DFT results

formula & system & method & remark & result \\
\hline
monoclinic (P21/c) HfO2 with Ba on 3.12% of the cation sites and compensating vacancies on 1.56% of the O sites & clamped to the polar phase's (111) plane at -1% biaxial strain, in its own lowest orientation, one quasi-random Hf31BaO63 cell & r2SCAN+rVV10 & - & average Bader charge per Ba atom 1.54 e; average Bader charge per Hf atom 2.72 e; average Bader charge per O atom -1.36 e \\
interstitial molecular N$_2$ in amorphous In-Ga-Zn-O with In:Ga:Zn of 2:2:1 & site: beside a void, form at q = 0: N$_2$ molecule, metal bonds: none on either N, E$_C$ − E$_F$ = 0 eV, reference: N$_2$(g) & HSE06 (relaxed in HSE06) & a learned potential made the glass; not checked against measurements; without dispersion; one site in one model & energy of formation for charge state 0 0.34 eV \\
CNC(CH2)NC on Co/Si-terminated CoSi(100) & - & r2SCAN+rVV10//rev-vdW-DF2 & the same calculation in rev-vdW-DF2 missed its lab check; the slab's lower magnetic state isn't used & formation energy w.r.t. CH$_4$(g) + NH$_3$(g) + H$_2$(g) 7.51 eV \\
alpha-La$_3$Al$_{11}$ & relaxed using the r2SCAN functional, a the shortest axis and c the longest & GGA-PBEsol & - & ballistic conductance per unit area across the (001) plane 0.306 ×10¹⁵ S/m²; ballistic conductance per unit area across the (100) plane 0.302 ×10¹⁵ S/m²; ballistic conductance per unit area across the (010) plane 0.312 ×10¹⁵ S/m²; ballistic conductance per unit area across the (110) plane 0.305 ×10¹⁵ S/m²; ballistic conductance per unit area across the (101) plane 0.302 ×10¹⁵ S/m²; ballistic conductance per unit area across the (011) plane 0.317 ×10¹⁵ S/m² \\